Simulation summary

DFT-PBEsol gives an atomically thin sheet of Mo1 Te4 W1 (ε = +2% along the shortest lattice translation, zero transverse strain) a work function φ of 4.6 eV. DFT-PBE gives a sheet of HfNbS4 (-1% biaxial strain in its plane) a work function φ of 5.4 eV. DFT (LDA) gives an atomically thin sheet of Hf1 Se4 Sn1 a work function φ of 6.0 eV. DFT-PBEsol gives a sheet of ReTe2 a work function φ of 3.8 eV.